{"formula": "4H-SiC", "case": "V_C–F_C center, one C(h) and one C(k) site, total magnetic moment 0 μB in charge state +1 and 1 μB in charge state 0, metastable configuration for charge 0", "xc": "r2SCAN", "remark": "it has rearranged away from the named sites; such values missed their lab check", "0 K emission peak width (FWHM) for capture of a VBM hole by the 0 charge state [eV]": 0.38}